Computed values

| Compound | Case | Method | Remark | Transition-state destabilisation relative to the clean surface, both energies referenced to the gas (positive = less stable) [eV] |
|---|---|---|---|---|
| the reaction RuOF4* → RuF4* + O* on Ru(0001) precovered with 15.7 Zn per nm² | 1.02 nm² cell | RPBE//rev-vdW-DF2 | the barrier may be far too high, as the path may not begin at the reactant's lowest pose; it binds differently on the clean surface | 2.24 |